First-principles data

| formula | symmetry | system | theory | remark | substitution energy [eV] |
|---|---|---|---|---|---|
| Ti3WAl2C2 | P3m1 | Zr substituting for Ti (site 2 of 3), 1 in 12 | AM05 | doubtful: it includes the strain energy of another functional's geometry | 0.46 |
| tetragonal HfZrNi2Ge4 | P4mm, #99 | manganese incorporated on the nickel sublattice (Mn_Ni), 1 in 8 | PBEsol | - | 0.57 |